crystal, symmetry, case, method, remark, net spin on all the Li atoms [electrons], net spin on all the Mg atoms [electrons], net spin on all the O atoms [electrons], net spin on all the Sc atoms [electrons]
MgO, Fm-3m, "Li on Mg's site next to Sc on Mg's site, charge +1, spin 1/2, about Cs symmetry", DD-PBE0 on HSE06 geometries, "HSE06, which gave the structure, may spread the hole too far", 0.00, -0.02, 1.02, 0.00